Simulation summary

compound	symmetry	system	theory	remark	result
gas-phase electron–SO(OH) collision process yielding the S(OH)⁺ fragment ion, a neutral O atom and 2 free electrons	-	-	B2GP-PLYP-D3(BJ)//ωB97X-D3(BJ)	not checked against measurements	thermochemical reaction threshold ΔE(0 K) 14.22 eV
methylated amorphous SiO<sub>2</sub> with 2.8 × 10¹⁴ Si-CH<sub>3</sub>/cm² and 1.4 × 10¹⁴ OH/cm² (SiOCH model)	-	reaction O-H* + Ir(acac)3 → O-Ir(acac)2* + Hacac (Ir(acac)3 = tris(acetylacetonato)iridium) at a full inhibitor layer of (dimethylamino)trimethylsilane (bound by SiMe3(NMe2) + H* → SiC3H9* + C2H7N; 0.7 per nm²), 1.45 nm² supercell	ωB97M-V//r²SCAN+rVV10	not checked against measurements; one patch of a glass that a learned potential made; the slab may have a lower form	transition-state energy referenced to the reactants at infinite separation 1.25 eV; ΔE<sub>r</sub> for forming the adsorbed products from the non-interacting reactants 0.39 eV; reaction energy to the fully separated products, referenced to the separated reactants 2.23 eV
single Rh adatom at an A-type step on Rh(111) with In in every other edge site	-	-	transition-state theory on PBEsol	the same calculation in r2SCAN+rVV10 missed its lab check on barriers; the added element's arrangement is assumed; the prefactor is assumed, and may be tenfold off	push-out rate per path for descending the step at 25 °C 1.5e+09 s⁻¹; push-out rate per path for descending the step at 100 °C 6.5e+09 s⁻¹; push-out rate per path for descending the step at 250 °C 3.5e+10 s⁻¹; push-out rate per path for descending the step at 400 °C 8.7e+10 s⁻¹
diamond cubic Si	Fd-3m	Sb on Si's site next to interstitial F, charge 0, atom: F with 1 Si at 1.76 Å, part of the defect	PBEsol ΔSCF on r²SCAN geometries	such values missed their lab check, which had only other elements; one k-point can split like atoms by about 0.3 eV	F 1s core-level shift with respect to the fluorine interstitial in the +1 charge state -3.26 eV
Ru atom at a Σ9 [1-10] asymmetric tilt boundary with (111)/(-1-15) boundary planes in fcc Cu	-	one segregated atom for every 1.00 nm² of boundary	RPBE	only its sign in r2SCAN was checked against measurements	Rice-Wang strengthening energy per solute atom (positive = strengthening, negative = embrittling), solute in its most stable site on either fracture surface 0.04 eV
bare TiN(100)	-	0.71 nm² cell	rev-vdW-DF2//r²SCAN+rVV10	-	WF 3.19 eV
D019 Ni<sub>3</sub>Sn	-	r2SCAN-optimized geometry	LAK + Boltzmann transport with a constant relaxation time	the same calculation in r2SCAN missed its lab check on Hall coefficients for a constant mean free path; the mean Hall coefficient's sign depends on the scattering that is assumed; so anisotropic that a polycrystal's value can lie far from the mean	ordinary R<sub>H</sub> at 295 K (H ∥ a, low-field limit, negative if electron-like) 0.240 ×10⁻¹⁰ m³/C; weak-field ordinary Hall constant at 295 K for a c-axis field (positive if hole-like) -1.45 ×10⁻¹⁰ m³/C; direction-averaged ordinary low-field Hall coefficient R<sub>H</sub> at 295 K (negative for electrons) -0.323 ×10⁻¹⁰ m³/C
perovskite (SrTiO<sub>3</sub>)_8 containing 2 Sr-site Y and 2 Ti-site Al	-	SG P1, 1 SQS cell, unstressed	r²SCAN+rVV10	not checked against measurements	average Y bond length 2.476 Å; smallest nearest-neighbor distance around Y 2.377 Å; effective coordination number of Y 8.6; maximum Y displacement from the ideal position 0.31 Å; average Sr bond length 2.666 Å; smallest nearest-neighbor distance around Sr 2.470 Å
reaction 1/2 [CoCl2]2(g) + H2(g) → Co(s) + 2 HCl(g)	-	-	ωB97M(2) with measured sublimation enthalpies	the same calculation in ωB97M-V missed its lab check	reaction enthalpy at 298 K -0.16 eV
the gas-phase reaction Mn(CF3)(CO)5 → Mn(CF3)(CO)4 + CO	-	-	ωB97M(2)//PBE0-D3(BJ)	this method missed its lab check	bond dissociation energy at 298 K (as an enthalpy) 172.0 kJ/mol
amorphous In-Zn oxide (In:Zn = 1:2)	-	In atom (neighbours O at 2.13, 2.14 and 2.15 Å; nearest metal Zn at 2.84 Å; 4.09 Å from the defect) with the most spin in its sphere at an O vacancy holding one H (charge 0; as H on metal; the missing O was bonded to 4 Zn; nearest metals Zn at 1.7 Å, Zn at 1.8 Å, Zn at 2.3 Å, Zn at 3.2 Å and Zn at 3.4 Å)	LAK on r²SCAN geometries	a learned potential made the glass; this form is never the stable one in HSE06	local s spin magnetization inside the PAW sphere 0.181 electrons; atomic p spin population (PAW sphere) 0.097 electrons; d-orbital spin population in the atom's PAW sphere -0.010 electrons
an extra Mg atom in amorphous Zr2Al2O7	-	Fermi level at mid-gap	DFT (r2SCAN)	not checked against measurements; a learned potential made the glass	thermodynamically stable charge state 2 e
TiSi<sub>2</sub>	Cmcm	chlorine dopant on a silicon site (Cl<sub>Si</sub>), 4c Si position, closest atom Si at 2.51 Å	DFT (PBEsol)	not checked against measurements	formation energy relative to the most stable Cl site in the extreme Ti-rich limit, where a native defect has zero formation energy 0.04 eV; formation energy relative to the most stable Cl site in the extreme Si-rich limit, where a native defect has zero formation energy 0.14 eV; relative formation energy of Cl (most stable site = 0) at chemical potentials midway between the two limits 0.04 eV
clean monoclinic HfO<sub>2</sub>(-111)	-	reaction HfCp(NMe2)3 → Hf(C5H5)(NMe2)2* + NMe2* (dissociative adsorption), 1.31 nm² surface cell	HSE06-D3(BJ)//r²SCAN+rVV10	not checked against measurements	reaction energy relative to the separated reactants -3.14 eV; reaction energy for the lowest-energy site found, from separated reactants to product -4.19 eV
O interstitial at the asymmetric 77° (9 -5 -4 -3)/(-3 8 -5 -7) grain boundary in hcp Ru	-	MLIP stability rank 35/116 (rank 1 most stable), solute coverage 1.09 atoms/nm²	LAK + Landauer transport	the same calculation in r2SCAN missed its lab check on pure metals' clean boundaries; the solute changed the boundary's structure; it moved off that site as it relaxed	change in specific resistance relative to the clean grain boundary 0.077 fΩ m²; areal resistance 0.789 fΩ m²; ⟨R⟩ for electrons impinging from the (9 -5 -4 -3) grain 54.0 %; ⟨R⟩ for electrons impinging from the (-3 8 -5 -7) grain 57.5 %; area-normalised Landauer conductance, G/A 0.7060 ×10¹⁵ S/m²
C	Fd-3m	recoiling C atom, bonded to 4 C, 184-atom cell at 0 K, kicked about 3° off [100], 52° from pointing at a bonded neighbour, on a line that passes 0.2 Å from the C atom 3.5 Å ahead, one trajectory after a recoil of 32.6 eV	r²SCAN molecular dynamics	-	potential energy increase ΔU with respect to the ideal lattice after 2.46 fs 5.99 eV; potential energy increase ΔU with respect to the ideal lattice after 3.47 fs 9.76 eV; potential energy increase ΔU with respect to the ideal lattice after 5.11 fs 14.42 eV; potential energy increase ΔU with respect to the ideal lattice after 7.64 fs 17.93 eV; potential energy increase ΔU with respect to the ideal lattice after 10.6 fs 22.40 eV; potential energy increase ΔU with respect to the ideal lattice after 16.59 fs 27.78 eV
surface reaction AlH(CH<sub>3</sub>)<sub>2</sub>Br* + TiBr<sub>3</sub>* → Al(CH<sub>3</sub>)<sub>2</sub>Br* + TiHBr<sub>3</sub>* on the Al-terminated γ-TiAl(110) surface	-	-	harmonic transition-state theory on optB88-vdW//rev-vdW-DF2	the same calculation in rev-vdW-DF2 missed its lab check on barriers; a bond is so stretched that an adsorbate may be little more than its pieces; close to its periodic image, so may depend on the cell's size; the barrier may be far too high, as the path may not begin at the reactant's lowest pose; only an estimate, as no saddle converged	log10 k<sub>fwd</sub> (s⁻¹ per site, unit coverages) at 200 °C 7.8; log10 k<sub>fwd</sub> (s⁻¹ per site, unit coverages) at 300 °C 8.6; log10 k<sub>fwd</sub> (s⁻¹ per site, unit coverages) at 400 °C 9.2
elementary step H<sub>2</sub>O* + Cl* ⟶ HCl* + OH* on Ni-terminated δ-phase Ni<sub>2</sub>Si(100) (axes b < a < c)	-	-	r²SCAN+rVV10//rev-vdW-DF2	the same calculation in rev-vdW-DF2 missed its lab check; a lower minimum lies just before the saddle; the top lies below the separated reactants or products	transition-state energy relative to the separately adsorbed reactants 0.74 eV
a-InGaZnO<sub>4</sub> at a low density of 4.75 g/cm³	-	H atom (of a hydroxyl; nearest O at 0.963 and 2.87 Å; its O has Zn at 1.96 Å (which has 4 O), In at 2.22 Å (5 O)) at interstitial H (charge -1; as a hydroxyl; nearest metals Zn at 2.4 Å, In at 2.7 Å, Ga at 3.0 Å, Zn at 3.4 Å and Zn at 4.0 Å)	LAK on r²SCAN geometries	such values missed their lab check, which had only other elements; a learned potential made the glass; metals trap two of the electrons, and in HSE06 such forms are almost never as stable as charge +1; includes a lasting rearrangement of the glass	²H quadrupolar coupling constant (C_Q) 0.319 MHz; quadrupolar asymmetry 0.02
BN	F-43m	gallium replacing boron at the intrinsic stacking fault on the (111) plane, q = 0	DFT (r2SCAN)	-	gallium Bader net charge at the nearest site to the fault plane 1.74 e; nearest-neighbour distance of Ga at the site closest to the fault plane 1.796 Å; net atomic charge of Ga from Bader analysis, far from the fault 1.72 e; d<sub>NN</sub>(Ga) far from the fault 1.787 Å; relaxation volume far from the fault 9.7 Å³
bare AlN(10-10)	-	surface Al atom (bonded to 3 N, and to C of the adsorbate; 0.1 Å above the adsorbate-free surface's top heavy atom) beside intact adsorbed C2H4, coverage 1.08 per nm²	r²SCAN on r²SCAN+rVV10 geometries	-	Bader atomic charge q(Al) in the electronic ground state 2.36 e; atoms-in-molecules (AIM) charge on Al with the core vacancy present and its charge counted 2.54 e
Ta<sub>4</sub>N<sub>3</sub>	I4/mmm	molybdenum dopant on a tantalum site (Mo<sub>Ta</sub>), chemically ordered alloy, lowest inequivalent site, X-rich limits defined by the pure elements or by vacancies becoming spontaneous, ignoring other phases	RPBE on r²SCAN geometries	not checked against measurements	Mo impurity formation energy in the Ta-rich limit, referenced to bulk Mo 0.67 eV; Mo impurity formation energy in the N-rich limit, referenced to bulk Mo 0.59 eV
amorphous indium gallium oxide with an atomic In:Ga ratio of 2:1	-	In atom (bonded to 6 O; 3.95 Å from the defect) at an O vacancy holding one H (charge -1; as H on metal; the missing O was bonded to 2 In and 1 Ga; nearest metals In at 1.4 Å, In at 1.9 Å, Ga at 2.2 Å, In at 3.4 Å and In at 3.4 Å)	HSE06 on r²SCAN geometries	such values missed their lab check, which had only other elements; a learned potential made the glass; metals trap two of the electrons, and in HSE06 such forms are almost never as stable as charge +1; the sign means little, as η is near 1	C_Q(¹¹⁵In) 194 MHz
SiMe3(OEt) adsorbed on bare monoclinic WO3(001)	-	molecularly adsorbed at 0.92 per nm²	r²SCAN+rVV10	at best metastable, as a reacted form is lower in r2SCAN+rVV10	deformation energy of the surface 0.04 eV; E<sub>def</sub>(adsorbate) 0.04 eV; interaction energy (E<sub>int</sub>) of the distorted fragments, adsorbate and surface -0.89 eV; nonlocal dispersion contribution to the adsorption energy -0.49 eV